Computed values

compound & space group & system & theory & remark & result \\
\hline
Pt$_3$Pd & I4/mmm & +3% biaxial strain in (001), no Poisson relaxation & EAM (force field) & - & wavenumber of the lowest-lying optical phonon at the Brillouin zone centre (negative if imaginary) 76.37 cm⁻¹ \\
Ga$_2$Al$_5$As$_2$Sb$_5$ & R3m & [0001] axis strained uniaxially by +1.2% & DFT-HSE06 & - & theoretical E$_g$^dir 0.960 eV; E$_{strain}$ 1.340 meV per atom; uniaxial stress σ (positive in tension) 1.310 GPa \\
SnGeO4 & I-4m2 & - & DFT-r2SCAN & doubtful: two programs disagree under PBEsol & lattice thermal conductivity (κ$_{xx}$ + κ$_{yy}$ + κ$_{zz}$)/3 at 300 K 14.29 W/(m·K); κ$_{ph}$(300 K) perpendicular to the c axis 15.21 W/(m·K); c-axis lattice thermal conductivity at 300 K 12.43 W/(m·K); mean κ$_{lat}$ of the monoisotopic crystal at T = 300 K 14.50 W/(m·K) \\
InGaSbN & P4/nmm & - & DFT (LDA) & - & N(E) within ~0.2 eV of E$_F$ 0.245 states/eV per atom \\